First-principles data

PBE+D3(BJ) run on Bi2S3Sb2Se3 [Cm, no. 8] finished: crystal density = 6.504 g/cm³, mean nearest-neighbor separation = 2.640 Å, lattice constant a = 14.54 Å, unit-cell edge length b = 3.929 Å, cell parameter along the c axis = 8.912 Å, conventional-cell β = 94.03 degrees
DFT-PBE run on AlGaN10Sc8 [R-3m, no. 166] finished: crystal density = 4.492 g/cm³, mean nearest-neighbor separation = 2.218 Å, lattice constant a = 3.159 Å, cell parameter along the c axis = 76.51 Å, average bond length from Ga to its 6 closest atoms = 2.183 Å, average bond length from Al to its 6 closest atoms = 2.147 Å
DFT-PBEsol run on Mg3S2Te [P31m] finished: crystal density = 2.852 g/cm³, mean nearest-neighbor separation = 2.494 Å, lattice constant a = 7.274 Å, cell parameter along the c axis = 6.726 Å, average bond length from Te to its 4 closest atoms = 2.745 Å
DFT (LDA) run on Au3Fe3Ni2 [P2/m, no. 10] finished: crystal density = 14.04 g/cm³, mean nearest-neighbor separation = 2.522 Å, lattice constant a = 4.499 Å, unit-cell edge length b = 2.728 Å, cell parameter along the c axis = 8.699 Å, conventional-cell β = 104.0 degrees
DFT-PBEsol run on INbSe8Ta [I422, no. 97] finished: crystal density = 6.039 g/cm³, mean nearest-neighbor separation = 2.522 Å, lattice constant a = 9.435 Å, cell parameter along the c axis = 12.76 Å, average bond length from Ta to its 8 closest atoms = 2.647 Å, average bond length from Nb to its 8 closest atoms = 2.647 Å
DFT-PBE run on AlGa2S6Sc [R3, no. 146] finished: crystal density = 3.494 g/cm³, average bond length from Sc to its 6 closest atoms = 2.571 Å, average bond length from Al to its 6 closest atoms = 2.426 Å
DFT-r2SCAN run on O4SiSn [Fmmm, no. 69] finished: crystal density = 2.557 g/cm³, mean nearest-neighbor separation = 1.707 Å, lattice constant a = 5.535 Å, unit-cell edge length b = 13.24 Å, cell parameter along the c axis = 14.94 Å, average bond length from Sn to its 4 closest atoms = 1.902 Å
DFT-PBEsol run on NbO6Pb2Zr [P4/m, no. 83] finished: crystal density = 8.553 g/cm³, mean nearest-neighbor separation = 2.153 Å, lattice constant a = 5.714 Å, cell parameter along the c axis = 4.130 Å, average bond length from Pb to its 8 closest atoms = 2.754 Å